Simulation summary

Eu4Se3S (Pm-3m) by PW91 (remark: doubtful: it includes the strain energy of another functional's geometry) => energy of mixing from EuS and EuSe in the Fm-3m structure 12.42 meV/atom